| Crystal | Symmetry | System | Functional | Remark | Result |
|---|---|---|---|---|---|
| InGaZnO4 | P2/m | interstitial H next to interstitial O, with its cations ordered, in its lowest form at each charge | HSE06 hybrid DFT | the pair may not be bound; the supercell may bias an open shell's anisotropy; it may have changed its form; not checked against measurements | formation enthalpy change of the defect in charge state +2 with +2% equibiaxial strain in the (001) plane, Fermi energy at the valence-band edge 309 meV |
| α-cristobalite SiO2(101) surface with 2.4 OSi(CH3)3 and 2.4 OH groups per nm² | - | C atom (in a molecule with no bond to the surface; bonded to 2 H, O and C) of intact adsorbed EtOH, at a coverage of 0.61/nm² | HSE06 ΔSCF on r2SCAN+rVV10 geometries | not checked against measurements; one of several forms of this termination | core-level C 1s binding-energy shift (relative to C bonded to 2 H, O and C in gaseous EtOH) -1.11 eV |